Computed values

With DD-RSH-CAM, we obtain for In on Si's site in Si2CN4 (Aea2) a nearest-neighbour distance d$_{NN}$ of In (neighbour: N), charge +1 of 1.98 Å, a displacement of In from the lattice site in charge state +1 of 0.45 Å, a nearest-neighbour distance d$_{NN}$ of In (neighbour: N), charge 0 of 2.00 Å, a displacement of In from the lattice site in charge state 0 of 0.45 Å, a nearest-neighbour distance d$_{NN}$ of In (neighbour: N), charge -1 of 2.03 Å and a displacement of In from the lattice site in charge state -1 of 0.31 Å.
With DD-RSH-CAM, we obtain for indium on the aluminum site (InAl) in monoclinic ordered Sc$_{0.125}$Al$_{0.875}$N (Cm, #8) (ordered alloy, Wyckoff position 2a, coordinated by 4 N at an average distance of 1.91 Å) (remark: this charge state isn't settled) a nearest-neighbour distance d$_{NN}$ of In (neighbour: N), charge +1 of 2.09 Å, a displacement of In from the lattice site in charge state +1 of 0.04 Å, a nearest-neighbour distance d$_{NN}$ of In (neighbour: N), charge 0 of 2.09 Å, a displacement of In from the lattice site in charge state 0 of 0.03 Å, a nearest-neighbour distance d$_{NN}$ of In (neighbour: N), charge -1 of 2.14 Å and a displacement of In from the lattice site in charge state -1 of 0.16 Å.
Calculations on indium on the boron site (InB) in monoclinic Al$_{7}$BN$_{8}$ (Cm, #8) (alloy with ordered site occupancies) with r2SCAN meta-GGA yield a nearest-neighbour distance d$_{NN}$ of In (neighbour: N), charge 0 of 2.12 Å, a displacement of In from the lattice site in charge state 0 of 0.09 Å, a nearest-neighbour distance d$_{NN}$ of In (neighbour: N), charge -2 of 2.22 Å and a displacement of In from the lattice site in charge state -2 of 0.26 Å.
With r2SCAN meta-GGA, we obtain for indium on the aluminum site (InAl) in monoclinic Al$_{3}$YN$_{4}$ (Cm, #8) (ordered alloy, Wyckoff position 2a, coordinated by 4 N at an average distance of 1.96 Å) a nearest-neighbour distance d$_{NN}$ of In (neighbour: N), charge 0 of 2.14 Å, a displacement of In from the lattice site in charge state 0 of 0.05 Å, a nearest-neighbour distance d$_{NN}$ of In (neighbour: N), charge -2 of 2.27 Å and a displacement of In from the lattice site in charge state -2 of 0.14 Å.
With r2SCAN meta-GGA, we obtain for In on Ga's site in GaAl7N8 (Cm) (an ordered alloy) a nearest-neighbour distance d$_{NN}$ of In (neighbour: N), charge 0 of 2.08 Å and a displacement of In from the lattice site in charge state 0 of 0.01 Å.